crystal	case	method	remark	log10 of the uptake rate ratio of Ru(0001) to SiOCH at 250 °C	log10 of the uptake rate ratio of Ru(0001) to SiOCH at 350 °C
bare Ru(0001) versus methylated amorphous SiO2 (a model of SiOCH), with 2.8 Si-CH3 and 1.4 OH per nm²	initial uptake of bis(ethylcyclopentadienyl)ruthenium after the inhibitor thiophene (100 Pa; a layer with a one-molecule gap in each cell wherever it stays), precursor at 10 Pa	transition-state theory on r²SCAN+rVV10 (no better than guessing on published processes)	this method missed its lab check on sticking probabilities; first steps on ideal surfaces, not a film's selectivity; one patch of a glass that a learned potential made; the slab may have a lower form; this approach missed its lab check on selectivity; uptake on Ru(0001) may be too high; uptake on SiOCH may be too high	18.6	15.3